DFT results

DFT (PBEsol) gives rutile SnO2 [P4_2/mnm, No. 136] (under an applied pressure of 10 GPa) an electron effective mass m* of 0.20 m_0. Experimentally, SnO2 (P42/mnm) at ambient pressure has an electron mass of 0.3 m_e (density-of-states).

r2SCAN+D4 predicts that BaSrO4 [Cmmm, No. 65] (-1% (100) biaxial strain) has a lowest Γ-point phonon frequency excluding acoustic modes (imaginary reported as negative) of -100.7 1/cm, a one-third of the trace of the high-frequency dielectric tensor of 3.267 and a direction-averaged n(0) of 1.808.

EAM (force field) gives Pt7Ag [Fm-3m, No. 225] (remark: without LO-TO splitting) an ω_max(Γ) of 197 1/cm.

HSE03 predicts that GaAl2P3 [Immm] has a lowest Γ-point phonon frequency excluding acoustic modes (imaginary reported as negative) of 66.61 1/cm.

rSCAN gives Ag2SnSb2 [R-3m, No. 166] a calculated band gap Eg of 0.00 eV.

DFT (r2SCAN) gives Rh2ZnIn [P4/mmm, No. 123] (+1% (110) biaxial strain) an a-axis lattice constant of 3.108 Å, a c-axis lattice parameter of 6.217 Å, a ρ_calc of 10.67 g/cc, a mean nearest-neighbor separation of 2.648 Å, a shortest In–neighbor distance in the first coordination shell of 2.735 Å and a largest In–ligand distance in the first coordination shell of 3.108 Å.

DFT (PBEsol) predicts that HfTi3Ge2C6 [P3m1, No. 156] has a hole effective mass (harmonic mean over directions) of 1.500 m_0, an isotropic shear modulus μ (Hill approximation) of 54.46 GPa, an isotropic Young's modulus in the Voigt–Reuss–Hill (VRH) scheme of 147.3 GPa, a c11 of 278.6 GPa and a c12 of 119.1 GPa.

DFT (PBEsol) gives CuSnPTe [R3m, No. 160] an E_f of -0.06 eV per atom.

DFT (r2SCAN) predicts that ZnZrF6 [R-3, No. 148] (uniaxial [0001] strain of +1.6%, laterally clamped) has a lowest Γ-point phonon frequency excluding acoustic modes (imaginary reported as negative) of 81.87 1/cm, a one-third of the trace of the high-frequency dielectric tensor of 2.216, a direction-averaged n(0) of 1.489 and a refractive index difference ne − no of 0.015.

MACE-MPA-0 (machine-learned potential) predicts that HgZn4Te5 [R3m, No. 160] (+3% uniaxial deformation along [1-100]) has an average volume per atom of 31.6 Å³/atom.

DFT (PBEsol) gives Ba2AlTaO6 [Fm-3m, No. 225] an average volume per atom of 12.5 Å³/atom.

optPBE-vdW predicts that PdAl2 [Fm-3m, No. 225] (+3.6% (001) biaxial strain) has a mean density of states in a window of roughly ±0.2 eV centred on EF of 0.402 states/eV per atom, a mean Fermi velocity ⟨vF⟩ of 10.12 10⁵ m/s, an energy relative to the unstrained structure of 17.17 meV atom⁻¹ and an average in-plane stress (σxx + σyy)/2 (tensile > 0) of 4.205 GPa.